Simulation summary

A sheet of WMo3O12 (+0.5% uniaxial strain in its plane, at right angles to a shortest lattice vector) was studied in rev-vdW-DF2 (remark: doubtful), where its work function φ equals 8.20 eV.
Within DFT (PBE), Si3C2Ge in P3m1 is found to have an E_f of 0.20 eV/atom.
Within SevenNet-0 (machine-learned potential), Pb3S2Se in P-3m1 is found to have an elastic tensor component C44 of 34.01 GPa, a Poisson's ratio (Voigt–Reuss–Hill average) of 0.300, an aggregate compressional wave velocity VP of 3.168 km/s, a polycrystalline transverse sound velocity of 1.694 km/s and an elastic Debye temperature θD of 185.3 K.
ZrAl2O5 in Cmcm (+1.12% shear strain between [100] and [001]) was studied in DFT (PBEsol), where its conduction-band effective mass equals 1.50 m₀.
ScNbO4 in P-4m2 (at 2 GPa) was studied in DFT-LDA, where its hole conductivity effective mass (directional harmonic mean) equals 1.214 m₀.
Al4AsSb3 in Cm was studied in DFT (PBEsol) (remark: doubtful), where its conduction-band effective mass equals 0.11 m₀.
Within PBE+D3(BJ), indium monosulfide in P-6m2 (on the lattice of InSe) is found to have a lowest zone-center optical phonon frequency (negative if imaginary) of 13.72 1/cm.
Pt4InGa in P-6m2 was studied in DFT (PBE), where its computed band gap equals 0.00 eV.
Within PET-MAD-S 1.6 (machine-learned potential), SiGe in P3m1 (+1% biaxial strain in the (10-10) plane) is found to have a lowest zone-center optical phonon frequency (negative if imaginary) of 67.84 1/cm.
α-lithium aluminum hexahydride (+3% uniaxial strain along [0001]) was studied in AM05, where its hole conductivity effective mass (directional harmonic mean) equals 0.962 m₀.
Within GW (G₀W₀@PBE), AlGaAs2 in R3m (-2.4% biaxial strain in the (0001) plane) is found to have a computed band gap of 1.67 eV.
InSc2N3 in Immm was studied in DFT-LDA, where its conduction-band effective mass equals 0.39 m₀.
Mo2WSi6 in C222 (-3% biaxial strain in the (001) plane) was studied in DFT (PBE), where its strain energy equals 34.63 meV/atom and its mean in-plane stress σ∥ (positive = tensile) equals -14.43 GPa.
Within DFT (PBE), copper gallium oxide in P3m1 (at 6 GPa) is found to have a unit cell dimension a of 3.158 Å, a lattice constant c of 5.472 Å, a calculated density of 5.806 g/cm³, a nearest-neighbor distance averaged over all atoms of 1.899 Å, a distance from oxygen to the closest atom in its first coordination shell of 1.814 Å and a maximum first-shell O–neighbour separation r_max of 2.018 Å. As measured, CuGaO2 (R-3m) at ambient pressure has a density of 6.034 g/cm³ (X-ray).
Within PBE0@PBE, SnCdLa2O6 in P21/c is found to have a computed band gap of 3.46 eV.
full-Heusler SnFe2Ti (-1.6% biaxial strain in the (001) plane) was studied in PET-OMat-S (machine-learned potential) (remark: without LO-TO splitting), where its highest-frequency Γ mode without LO–TO splitting equals 270 1/cm.